Computed values

Ag2B2Se3S (space group P1) / PBEsol / longitudinal speed of sound in a polycrystal: 2.889 km/s / transverse speed of sound in a polycrystal: 1.630 km/s / elastic Debye temperature: 197.5 K
BaSrTe₂ (space group R3̄m, #166), -1.5% uniaxial strain along [11-20] / SG4 (remark: without LO-TO splitting) / highest zone-center phonon frequency: 136 cm-1
ZrVP (space group I4/mmm, #139) / PBEsol+DMFT / largest lasting moment of a d shell in the paramagnet: 0.174 μB / largest instantaneous moment of a d shell: 1.793 μB / mass enhancement of the quasiparticles: 1.162
TaNi₂Cu (space group Pmmm, #47) / HSE06 / lowest optical phonon at the zone centre (negative if imaginary): 104.1 cm⁻¹